Calculated properties

| crystal | symmetry | case | theory | remark | result |
|---|---|---|---|---|---|
| 3C-CSi | F4̄3m | silver at the silicon position, 3C polytype, charge -1, spin 1, about C3v symmetry, nucleus: Si with 4 C at 1.84 to 1.90 Å, 1.84 Å from the atom with the most spin, mean of 6 alike | DD-PBE0 on HSE06 geometries | - | net spin within the atom's Voronoi cell 0.015 electrons |
| monoclinic HfO₂ | P2₁/c | defect pair of fluorine at the oxygen position and strontium at the hafnium position, charge 0, spin 1/2, on the O site with 3 Hf at a mean 2.08 Å, about C1 symmetry, nucleus: Hf with 7 O at 2.04 to 2.23 Å, 3.08 Å from the atom with the most spin | HSE06 | this charge is never the stable one | net spin within the atom's Voronoi cell -0.004 electrons; integrated d spin density inside the atomic PAW sphere -0.003 electrons |
| C | Fd-3m | Al on C's site next to S on C's site, charge 0, spin 1/2, about Cs symmetry, nucleus: C with 4 C at 1.51 to 1.55 Å, 3.92 Å from the atom with the most spin, mean of 2 alike | r2SCAN on HSE06 geometries | - | net spin within the atom's Voronoi cell 0.021 electrons |
| AsGa | - | cobalt at the gallium position, charge -1, spin 3/2, about Td symmetry, nucleus: Ga with 4 As at 2.45 to 2.46 Å, 6.92 Å from the atom with the most spin, mean of 12 alike | DD-PBE0 on HSE06 geometries | - | net spin within the atom's Voronoi cell 0.000 electrons |